formula; space group; system; experiment; functional; remark; mean electron effective mass [m_e]
SnLi₂GeS₄; Cm, No. 8; -1% (100) biaxial strain; -; hybrid DFT (HSE06); -; 0.45
Ga4B3P7; R3; -; -; DFT-PBEsol; -; 0.31
C₂₆H₂₆S₂; P1̄, No. 2; pressure: 2 GPa; -; rVV10; doubtful: the cell isn't fully relaxed; 2.64
Ag2HfS2Se; C2/m; +2% uniaxial strain along [010], other dimensions held; -; DFT-PBEsol; -; 0.37
Cd3Be2S5; Imm2; -; -; DFT-PBEsol; -; 0.21
MnC18N5H16O4; P-1; +1.5% uniaxial strain along [001]; -; r2SCAN+rVV10; -; 2.72
PF₃; Ama2, No. 40; -; -; rev-vdW-DF2; -; 2.12
MgHgZnSe3; Imm2; -; -; DFT-PBEsol; -; 0.07
W₃Se₂Te₄; P3m1, No. 156; [11̄00] axis strained uniaxially by +1.6%; -; DFT (LDA); doubtful: the gap is so narrow that the bands may be inverted; 0.45
GaLuCl₆; C2, No. 5; -; -; DFT-PBEsol; -; 1.06
ZnAl2Se4; R-3m; +3% biaxial strain in the (0001) plane; -; HSE06+D3; -; 0.18
Zn₅HgS₅Se; P3m1, No. 156; -; -; DFT-PBEsol; -; 0.13
Zr₃Hf₃Y₄O₁₈; Cm, No. 8; -; -; vdW-DF3-opt1; doubtful; 0.95
ordered Sn₀.₇₅Si₀.₂₅O₂; C222, No. 21; -; -; DFT (r2SCAN); -; 0.28
CFN; Imm2, No. 44; -; -; rSCAN; -; 0.76
Sc5InN6; P2/m; -; -; DFT-PBEsol; -; 0.25
GaZn₂AgTe₄; I4̄2m, No. 121; -; -; DFT-PBEsol; -; 0.06
CsHI2; I4/mcm; -; -; r2SCAN+SOC; -; 0.68
Hf2ZrGeO8; Pm; -; -; DFT-PBEsol; -; 0.66
C5H5ClIN; P21/m; -0.75% uniaxial strain along [001]; -; HSE06+D3; doubtful; 2.83
Nb₂O₅; C2/m, No. 12; +3.38% shear, axes [100] and [010]; unstrained Nb2O5 (phase not stated): electron mass = 3 m_e (density-of-states); DFT (r2SCAN); -; 0.75
HfSeS₄; P2/m, No. 10; -; -; r2SCAN+D3(BJ); -; 0.23
CH4N2Se; P21212; at 2 GPa; -; N12; -; 1.27
GaYI₂Cl₂; P1̄, No. 2; -1% (001) biaxial strain; -; rVV10; doubtful; 1.17